M11 gives K2HfBr5I (I4mm) a calculated band gap of 8.7 eV.
DFT (r2SCAN) predicts that W₄S₂Te₃Se₃ (#6) (remark: doubtful: it includes the strain energy of another functional's geometry) has a formation energy of -0.5 eV per atom.
Stillinger-Weber (force field) gives CdHg₃Te₄ (#121) (+2% biaxial strain in the (100) plane) a volume of 34 Å³ per atom.
DFT (PBEsol) predicts that PAuF₆ (#225) has a volume of 18 Å³ per atom.
r²SCAN+rVV10 gives Sn₂ZrSe₅Te (#156) a density of 5.775 g/cm³, a mean distance to the nearest neighbour of 2.739 Å, a lattice constant a of 3.853 Å, a lattice constant c of 19.04 Å and a mean distance from the Zr site to its 6 nearest neighbours of 2.707 Å.
PBEsol+DMFT predicts that VCu₂ (#71) has a largest lasting moment of a d shell in the paramagnet of 0.568 μB, a largest instantaneous moment of a d shell of 2.037 μB and a mass enhancement of the quasiparticles of 1.482.
HSE03 gives YPd₂Mg₃ (#191) (on the lattice of YNi2Mg3) a density of states within about 0.2 eV of the Fermi level of 0.470 states/eV per atom.
GW (G0W0@HSE06) gives LaSO (Cmce) a median energy of the optical transitions of 9.112 eV.
DFT (LDA) predicts that YAlSi2 (P-3m1) has a volume of 19 Å³ per atom.
PET-MAD-S 1.6+D3(BJ) (machine-learned potential) gives C₁₀H₈Br₂Cl₂N₂Pt (#2) (remark: without LO-TO splitting) a highest zone-center phonon of 3209 cm⁻¹.
LAK gives AgCuF₆ (#149) (remark: doubtful: it includes the strain energy of another functional's geometry) a formation energy of -1.5 eV per atom.
HSE06+D3(BJ) gives Ti4S6TeSe (P1) a calculated band gap of 0.8 eV.
DFT (PBEsol) gives FeCo₄Ni (#191) a volume of 11 Å³ per atom.
Stillinger-Weber (force field) predicts that Hg₅S₂Te₃ (#119) has a bulk modulus of 50 GPa.
DD-r²SCANH predicts that CsRbMg2Bi2 (P4mm) has a calculated smallest direct gap of 1.365 eV.
LDA+U predicts that monoclinic FeNbO4 (P2/c) (+2% biaxial strain in the (001) plane, other dimensions held) has a largest spin moment on one atom of 4.215 μB.
SCAN+rVV10 predicts that Cu₂ZnPbSe₄ (#121) has a calculated band gap of 0.0 eV.
DFT (PBEsol) predicts that Zn₂NF (#141) has a formation energy of -0.8 eV per atom.
r²SCANh gives RuCuF₆ (#163) (on the lattice of RuAgF6) a largest spin moment on one atom of 1.743 μB.
LAK gives Pd₃Cd₇ (#229) (remark: doubtful) a density of states within about 0.4 eV of the Fermi level of 0.384 states/eV per atom.
hybrid DFT (HSE06) gives CsRbOsO₄ (#82) a bulk modulus of 14 GPa.
MS2 gives 2H graphite (C) (+0.75% uniaxial strain along [1-100]) a calculated band gap of 0.0 eV. In the lab, unstrained C (graphite, P63/mmc) shows a band gap of 0.0 eV (0 K).
DFT (LDA) predicts that MgCd₄Zn₃S₈ (#156) has an electron effective mass of 0.14 electron masses.
PET-MAD-S 1.6 (machine-learned potential) predicts that KScSeTe (#160) has a formation energy of -1.7 eV per atom.